First-principles data

Ag2SO4(011) (Fddd)/CuGaSe2(110) (I-42d) interface by r2SCAN+rVV10 with HSE06 band edges => valence-band offset (Ag2SO4 minus CuGaSe2) -1.62 eV, conduction-band offset (Ag2SO4 minus CuGaSe2) 0.183 eV
BaHCl(001) (P4/nmm)/TiO2(100) (P4_2/mnm) interface, coincidence cell 2 by r2SCAN+rVV10 with HSE06 band edges => valence-band offset (BaHCl minus TiO2) 1.88 eV, conduction-band offset (BaHCl minus TiO2) 2.94 eV
CaO(100) (Fm-3m)/ZrO2(11-1) (P2_1/c) interface by r2SCAN+rVV10 with HSE06 band edges => valence-band offset (CaO minus ZrO2) 1.18 eV, conduction-band offset (CaO minus ZrO2) 1.29 eV
SrWO4(001) (I4_1/a)/Sb2Se3(100) (Pnma) interface by r2SCAN+rVV10 with HSE06 band edges => valence-band offset (SrWO4 minus Sb2Se3) -2.66 eV, conduction-band offset (SrWO4 minus Sb2Se3) 1.95 eV
BaZrO3(100) (Pm-3m)/CdS(10-10) (P6_3mc) interface by r2SCAN+rVV10 with HSE06 band edges => valence-band offset (BaZrO3 minus CdS) -0.919 eV, conduction-band offset (BaZrO3 minus CdS) 1.57 eV
MgAl2O4(110) (Fd-3m)/ZnGa2O4(110) (Fd-3m) interface by r2SCAN+rVV10 with HSE06 band edges => valence-band offset (MgAl2O4 minus ZnGa2O4) -0.301 eV, conduction-band offset (MgAl2O4 minus ZnGa2O4) 2.55 eV
InTaO4(11-1) (P2/c)/CdSe(10-10) (P6_3mc) interface by r2SCAN+rVV10 with HSE06 band edges => valence-band offset (InTaO4 minus CdSe) -2.25 eV, conduction-band offset (InTaO4 minus CdSe) 1.66 eV
GeSe(100) (Pnma)/SiO2(10-11) (P3_221) interface, coincidence cell 2 by r2SCAN+rVV10 with HSE06 band edges => valence-band offset (GeSe minus SiO2) 3.52 eV, conduction-band offset (GeSe minus SiO2) -3.01 eV
F-43m YPtSb(110) on F-43m InP(110) by r2SCAN+rVV10 with HSE06 band edges => valence-band offset (YPtSb minus InP) 1.19 eV, conduction-band offset (YPtSb minus InP) 0.447 eV
Cmcm BaZnOS(010) on P63/mmc Na3P(10-11) by r2SCAN+rVV10 with HSE06 band edges => valence-band offset (BaZnOS minus Na3P) -2.53 eV, conduction-band offset (BaZnOS minus Na3P) -0.314 eV
ZrS3(001) (P2_1/m)/LiAlSi(110) (F-43m) interface by r2SCAN+rVV10 with HSE06 band edges => valence-band offset (ZrS3 minus LiAlSi) -1.35 eV, conduction-band offset (ZrS3 minus LiAlSi) 0.157 eV
NaCl(100) (Fm-3m)/AlInN2(100) (Pmc2_1) [wurtzite (11-20)] interface by r2SCAN+rVV10 with HSE06 band edges => valence-band offset (NaCl minus AlInN2) -3.15 eV, conduction-band offset (NaCl minus AlInN2) 1.02 eV
Fm-3m Li3Sb(111) on Pa-3 RuTe2(111) by r2SCAN+rVV10 with HSE06 band edges => valence-band offset (Li3Sb minus RuTe2) 0.933 eV, conduction-band offset (Li3Sb minus RuTe2) 1.26 eV
BaMgF4(010) (Cmc2_1)/Cu2O(110) (Pn-3m) interface, coincidence cell 2 by r2SCAN+rVV10 with HSE06 band edges => valence-band offset (BaMgF4 minus Cu2O) -5.03 eV, conduction-band offset (BaMgF4 minus Cu2O) 2.48 eV
SrNb2O6(010) (P2_1/c)/CdTe(110) (F-43m) interface by r2SCAN+rVV10 with HSE06 band edges => valence-band offset (SrNb2O6 minus CdTe) -2.82 eV, conduction-band offset (SrNb2O6 minus CdTe) 0.395 eV
Cu2MgSiS4(110) (Pmn2_1)/TbNiSb(100) (F-43m) interface by r2SCAN+rVV10 with HSE06 band edges (remark: 4f levels left out) => valence-band offset (Cu2MgSiS4 minus TbNiSb) -1.66 eV, conduction-band offset (Cu2MgSiS4 minus TbNiSb) 1.00 eV
GaP(110) (F-43m)/B6As(10-11) (R-3m) interface by r2SCAN+rVV10 with HSE06 band edges => valence-band offset (GaP minus B6As) 0.750 eV, conduction-band offset (GaP minus B6As) -0.429 eV
Fm-3m BaO(100) on Cmce P(010) by r2SCAN+rVV10 with HSE06 band edges => valence-band offset (BaO minus P) -0.539 eV, conduction-band offset (BaO minus P) 2.30 eV
OsAl2(110) (I4/mmm)/GaAs(111)A (F-43m) interface, coincidence cell 2 by r2SCAN+rVV10 with HSE06 band edges => valence-band offset (OsAl2 minus GaAs) 0.269 eV, conduction-band offset (OsAl2 minus GaAs) -0.00316 eV
ZnO(11-20) (P6_3mc)/Si(110) (Fd-3m) interface, coincidence cell 4 by r2SCAN+rVV10 with HSE06 band edges => valence-band offset (ZnO minus Si) -2.30 eV, conduction-band offset (ZnO minus Si) -0.890 eV [measured: the interface of ZnO with Si: valence band offset 3.37 eV (Si's edge is the higher, film, B-doped hydrogenated microcrystalline Si on Al-doped ZnO, corrected for band bending, hard X-ray photoelectron spectroscopy)]
Bi2In4S9(001) (P2_1/m)/AlAs(110) (F-43m) interface by r2SCAN+rVV10 with HSE06 band edges => valence-band offset (Bi2In4S9 minus AlAs) -0.741 eV, conduction-band offset (Bi2In4S9 minus AlAs) -0.416 eV
F-43m CdTe(100) on I4/mmm CaO2(001) by r2SCAN+rVV10 with HSE06 band edges => valence-band offset (CdTe minus CaO2) 1.71 eV, conduction-band offset (CdTe minus CaO2) -2.11 eV
Si(100) (Fd-3m)/CaGa2As2(10-14) (R-3m) interface by r2SCAN+rVV10 with HSE06 band edges => valence-band offset (Si minus CaGa2As2) -0.784 eV, conduction-band offset (Si minus CaGa2As2) -0.0711 eV
ZnF2(110) (P4_2/mnm)/TaON(11-1) (P2_1/c) interface by r2SCAN+rVV10 with HSE06 band edges => valence-band offset (ZnF2 minus TaON) -2.48 eV, conduction-band offset (ZnF2 minus TaON) 0.597 eV
ScAuSn(110) (F-43m)/ZrO2(100) (P4_2/nmc) interface by r2SCAN+rVV10 with HSE06 band edges => valence-band offset (ScAuSn minus ZrO2) 4.26 eV, conduction-band offset (ScAuSn minus ZrO2) -1.28 eV
BN(0001) (P6_3/mmc)/Ge(100) (Fd-3m) interface, coincidence cell 2 by r2SCAN+rVV10 with HSE06 band edges => valence-band offset (BN minus Ge) -2.33 eV, conduction-band offset (BN minus Ge) 2.51 eV
RbPrSe2(0001) (R-3m)/CaI2(0001) (P-3m1) interface by r2SCAN+rVV10 with HSE06 band edges (remark: 4f levels left out) => valence-band offset (RbPrSe2 minus CaI2) 3.77 eV, conduction-band offset (RbPrSe2 minus CaI2) 2.01 eV
Fd-3m CoAl2O4(111) on Cmcm Ta3N5(110) by r2SCAN+rVV10 with HSE06 band edges => valence-band offset (CoAl2O4 minus Ta3N5) -0.227 eV, conduction-band offset (CoAl2O4 minus Ta3N5) 2.63 eV
Sr2NBr(0001) (R-3m)/GaAs(111)B (F-43m) interface, coincidence cell 2 by r2SCAN+rVV10 with HSE06 band edges => valence-band offset (Sr2NBr minus GaAs) -0.0183 eV, conduction-band offset (Sr2NBr minus GaAs) 1.55 eV
BeS(111)B (F-43m)/Ge(111) (Fd-3m) interface, coincidence cell 2 by r2SCAN+rVV10 with HSE06 band edges => valence-band offset (BeS minus Ge) -2.21 eV, conduction-band offset (BeS minus Ge) 1.20 eV
SmSF(001) (P4/nmm)/InP(100) (F-43m) interface by r2SCAN+rVV10 with HSE06 band edges (remark: 4f levels left out) => valence-band offset (SmSF minus InP) -1.83 eV, conduction-band offset (SmSF minus InP) -1.18 eV
RbGeI3(100) (Pm-3m)/Ge(110) (Fd-3m) interface, coincidence cell 3 by r2SCAN+rVV10 with HSE06 band edges => valence-band offset (RbGeI3 minus Ge) 0.366 eV, conduction-band offset (RbGeI3 minus Ge) 0.0531 eV